DFT results

| Compound | Space group | Functional | Energy ħω_pl of the lowest plasma resonance (highest-conductivity or mean polarisation) [eV] |
|---|---|---|---|
| LiTlSb₂ | P4/mmm, tetragonal | r²SCAN+rVV10, for the best-conducting or the mean polarisation | 12.01 |